Calculated properties

When the first transition state in the aqueous cleavage of the B-O bond of B(OH)2-OSi(OH)3 (a cluster model of borosilicate glass) by HF (2 further explicit waters, etchant at 1 mol/L, associative path; at this point: B-F forms and H transfer) is calculated with B3LYP-D4/C-PCM, the B–O distance to the leaving group is 1.401 Å, the absolute value of the imaginary frequency is 373 1/cm, the length of the forming B–F bond is 1.880 Å and the ∠(forming bond, bond to LG) is 100 °.

We ran B3LYP-D4/C-PCM on the fourth transition state in the aqueous cleavage of the B-O bond of B(OH)2-OSi(OH)3 (a cluster model of borosilicate glass) by HF (1 further explicit water, etchant at 1 mol/L, associative path; at this point: B-O breaks) and found that its B–O distance to the leaving group is 1.925 Å and its absolute value of the imaginary frequency is 187 1/cm.